First-principles data

Within hybrid DFT (HSE06), Zn substituting for Pd (site 1 of 4) in Ca2Pd9Bi [P4/mmm] (1 in 18) is found to have a ΔE_sub of -0.12 eV.